tetragonal Y2O2Te (space group I4/mmm), (110)-plane biaxial strain: +0.8% by HSE06 -> calculated band gap Eg 1.66 eV
tetragonal Zn5SnSi (space group P4/mmm), constrained to the Pd5SnSi lattice by HISS -> calculated band gap Eg 0.00 eV
cubic LiAu2Sn (space group Fm-3m) by PBEsol -> calculated band gap Eg 0.00 eV
monoclinic Sc3HfTa2P6 (space group C2/m) by HSE06 -> calculated band gap Eg 0.00 eV
Rh5InAl4 (space group P4/mmm) by r²SCAN -> calculated band gap Eg 0.00 eV
K2NiF4-type Rb2MgF4 (space group I4/mmm), ε_[100] = +2%, uniaxial by HSE06 -> calculated band gap Eg 8.40 eV
hexagonal LaCdSi (space group P6_3/mmc) by HSE06 -> calculated band gap Eg 0.00 eV
cubic Ba2TlVO6 (space group Fm-3m) by PBE0 -> calculated band gap Eg 3.51 eV
CoGe2 (space group Cmce), +0.75% biaxial strain in the (001) plane by HSE06 -> calculated band gap Eg 0.00 eV [observed: unstrained CoGe2 (phase not stated): band gap 0 eV (metallic, no gap)]
monoclinic RbNaSb2S4 (space group C2) by LDA -> calculated band gap Eg 1.39 eV
monoclinic MgHg2TeSSe (space group P2_1) by HSE12 -> calculated band gap Eg 1.56 eV
tetragonal AgGa3As2Se2 (space group P-4m2) by r²SCAN0 -> calculated band gap Eg 1.81 eV
cubic CuBC4N4 (space group P-43m), (001)-plane biaxial strain: -0.8% by HISS -> calculated band gap Eg 5.47 eV
monoclinic ZrTiTe4 (space group C2/m), ε_[100] = +1.2%, uniaxial by rVV10 -> calculated band gap Eg 0.00 eV
tetragonal ScHfAl (space group P4/nmm), constrained to the ScHfSn lattice by SOGGA -> calculated band gap Eg 0.00 eV
rhombohedral KMg4Sb3 (space group R-3m), (0001)-plane biaxial strain: +3% by WC -> calculated band gap Eg 0.38 eV
tetragonal Na2MgZnAs2 (space group P-4m2) by HSE06 -> calculated band gap Eg 1.35 eV
orthorhombic TaNb2N (space group Cmmm) by HSE06 -> calculated band gap Eg 0.00 eV
tetragonal AuCu2Zn (space group P4/mmm) by r²SCAN+SOC -> calculated band gap Eg 0.00 eV
tetragonal Au2ZnSiS4 (space group I-4) by evGW0@r²SCAN -> calculated band gap Eg 1.60 eV
AgNi2Au2Sn (space group Imm2) by HSE06 -> calculated band gap Eg 0.00 eV
CaZn3SeTe3 (space group R3m), +1.6% biaxial strain in the (0001) plane, other dimensions held by r²SCAN -> calculated band gap Eg 1.70 eV
rhombohedral Cs5CuAs2 (space group R-3m) by DD-RSH-CAM -> calculated band gap Eg 1.75 eV
orthorhombic RbMgAuTe2 (space group Cmme) by HISS+SOC -> calculated band gap Eg 2.83 eV
hexagonal AgAlO2 (space group P6_3/mmc), +2% biaxial (0001) strain at constant perpendicular cell length by r²SCAN0 -> calculated band gap Eg 3.87 eV [observed: unstrained AgAlO2 (orthorhombic β, Pna21): band gap 2.95 eV]
monoclinic MgZnO2 (space group C2/m) by TASK -> calculated band gap Eg 3.98 eV [observed: Mg0.5Zn0.5O (alloy): band gap 4.5 eV (film)]
tetragonal Ba2HgP2 (space group I4/mmm) by SOGGA -> calculated band gap Eg 0.00 eV
orthorhombic TaVPt6 (space group Cmmm) by PBEsol+SOC -> calculated band gap Eg 0.00 eV
tetragonal LiCuSc2Te4 (space group I-42m) by HSE12 -> calculated band gap Eg 2.56 eV
Ba4Hf3TiO12 (space group Amm2) by M06-2X -> calculated band gap Eg 7.88 eV
MgZn2Se3 (space group P3m1) by HSE06 -> calculated band gap Eg 2.64 eV
V4Cr (space group R-3m), at 12 GPa by BEEF-vdW -> calculated band gap Eg 0.00 eV